r²SCAN+rVV10 run on Co₂Pt (#62), neutral platinum vacancy, 24-site supercell, μ_Co at the Co-rich limit (remark: doubtful: it includes the strain energy of another functional's geometry) finished: formation enthalpy = 1.9 eV
GGA-PBEsol run on La5Y3Sb8 (R-3m), neutral La vacancy (site 3 of 3), 32-atom cell, from the pure elements finished: formation enthalpy = 5.6 eV
r²SCAN run on ZrNbTe₄ (#12), neutral tellurium antisite on the niobium site, relative to the pure elements, supercell of 36 atoms (remark: doubtful: it includes the strain energy of another functional's geometry) finished: formation enthalpy = 2.4 eV
LDA run on Mo2P3 (P-6m2), neutral P vacancy (4-fold site), 35-atom cell, P-rich (remark: doubtful: it includes the strain energy of another functional's geometry) finished: formation enthalpy = 3.7 eV
rVV10 run on NbIrNi₄ (#216), neutral niobium antisite on the iridium site, relative to the pure elements, supercell of 24 atoms (remark: doubtful: it includes the strain energy of another functional's geometry) finished: formation enthalpy = 0.4 eV
GGA-PBEsol run on FeIr₂ (#11), neutral interstitial hydrogen atom, 24-site supercell, μ_Ir at the Ir-rich limit finished: formation enthalpy = 0.4 eV
GGA-PBEsol run on Sc₃O (#193), neutral interstitial carbon atom, 24-site supercell, μ_Sc at the Sc-rich limit finished: formation enthalpy = -1.3 eV
PET-OMat-S+D3(BJ) (machine-learned potential) run on KAlSiO4 (I-4), neutral Al vacancy, 28-atom cell, from the pure elements finished: formation enthalpy = 13.3 eV